{"compound": "thorium nitride chloride", "space_group": "P4/nmm", "method": "TASK", "theoretical energy difference ΔEg between the smallest direct and fundamental band gaps in TASK [eV]": 0.38}
{"compound": "CaLa3H11 (calcium lanthanum hydride)", "space_group": "R3m", "method": "TASK", "theoretical energy difference ΔEg between the smallest direct and fundamental band gaps in TASK [eV]": 1.02}
{"compound": "indium oxide bromide", "space_group": "Pmmn", "method": "TASK", "theoretical energy difference ΔEg between the smallest direct and fundamental band gaps in TASK [eV]": 0.16}
{"compound": "Li2Al3AsO8", "space_group": "R-3m", "method": "TASK", "theoretical energy difference ΔEg between the smallest direct and fundamental band gaps in TASK [eV]": 0.00}